Simulation summary

| Compound | Space group | Case | Theory | Remark | Result |
|---|---|---|---|---|---|
| Co1 Pd2 (0 0 1) surface | #139 | 5.5 Å film | r2SCAN+rVV10 | - | magnetic moment per atom 0.94 μ_B/atom |
| B2 Pt3 | #167 | - | PET-OMAD-S (machine-learned potential) | - | volume per atom 12.1 Å³ per atom |
| BaMg2Ag4 | I4/mmm | neutral Ba vacancy, 28-atom cell, from the pure elements | r2SCAN meta-GGA | - | formation enthalpy 2.60 eV |
| Al1 Hf6 Mo1 | #139 | - | r2SCAN+rVV10+SOC | doubtful: it includes the strain energy of another functional's geometry | ΔEf -0.12 eV per atom |